crystal; symmetry; case; functional; remark; ²⁵Mg isotropic hyperfine coupling constant [MHz]; ²⁵Mg axial hyperfine parameter b (A∥ = a + 2b) [MHz]
MgO (magnesium monoxide); Fm-3m, cubic; B–Ti defect pair (B_Mg–Ti_Mg), charge 0, spin 3/2, about C1 symmetry, nucleus: Mg with 6 O at 2.02 to 2.12 Å and 1 B at 2.53 Å, 4.26 Å from the atom with the most spin; PBEsol on HSE06 geometries; "a state with opposed spins is lower; the ground state is unsure; the isotropic part lacks core polarization"; -2.23; -0.07